Calculated properties

HSE06 on r²SCAN geometries predicts that a Ga atom (bonded to 4 O; 3.51 Å from the defect) at an O vacancy holding one H (charge -1; as H on metal; the missing O was bonded to 4 In; nearest metals In at 1.9 Å, In at 2.0 Å, In at 2.5 Å, In at 2.7 Å and Ga at 3.6 Å) in low-density a-InGaZnO4 model with ρ = 5.53 g·cm⁻³ (remark: such values missed their lab check; a learned potential made the glass; metals trap two of the electrons, and in HSE06 such forms are almost never as stable as charge +1; includes a lasting rearrangement of the glass) has a ⁷¹Ga quadrupolar coupling constant C_Q of -12.4 MHz.